DFT results

Calculations on monoclinic ZrSeS (P2_1/m) with r2SCAN+rVV10 yield a net moment of 0.00 μB/atom. Calculations on cubic Sc3SnB (Pm-3m) with PBEsol yield a density of 4.50 g/cm³, an energy above competing phases of 26 meV/atom and a states at Fermi level of 0.29 per eV per atom. Calculations on orthorhombic LaPt5Ge3 (Cmcm) with PBEsol yield a density of 13.58 g/cm³ and a states at Fermi level of 0.37 per eV per atom. Calculations on hexagonal Ta5N6 (20-23) (P6_3/mcm) with PBEsol yield a surface energy of 2.44 J/m2.